Computed values

According to DFT (r2SCAN), BGaInN3 [P3m1, no. 156] has an enthalpy of formation of -0.15 eV/atom. At the DFT (LDA) level, MoS2Se6Sn3 [P3m1, no. 156] (remark: doubtful: it includes the strain energy of another functional's geometry) shows an enthalpy of formation of -0.21 eV/atom. At the DFT (PBE) level, Cu4HfS4 [I-42m] shows an enthalpy of formation of -0.60 eV/atom. According to MACE-MPA-0 (machine-learned potential), Mn4GaAlC2 (manganese gallium aluminum carbide) [P-6m2, no. 187] has an enthalpy of formation of -0.22 eV/atom. According to DFT (r2SCAN), Ge2Te5Y2 [P-3m1, no. 164] (remark: doubtful: it includes the strain energy of another functional's geometry) has an enthalpy of formation of -0.87 eV/atom. According to MACE-MPA-0 (machine-learned potential), a sheet of As3BiSe3Te3 has an enthalpy of formation of -0.11 eV/atom. At the DFT (r2SCAN) level, TaTi2Al6 intermetallic [C222, no. 21] shows an enthalpy of formation of -0.12 eV/atom. According to DFT (PBEsol), VTa5C6 (vanadium tantalum carbide) [P-3m1, no. 164] has an enthalpy of formation of -0.64 eV/atom. According to PBE+D3(BJ), ordered RuSe1.5Te0.5 [P3m1, no. 156] has an enthalpy of formation of -0.10 eV/atom. At the DFT (PBE) level, AlAs5Ga7P3 [Cm, no. 8] shows an enthalpy of formation of -0.38 eV/atom. According to SevenNet-0 (machine-learned potential), Sr3Hf2ZrO9 (strontium hafnium zirconium oxide) [P-3m1, no. 164] has an enthalpy of formation of -3.34 eV/atom. According to DFT (PBE), MgMnO2 [Cm] (remark: not the ground state) has an enthalpy of formation of -1.90 eV/atom.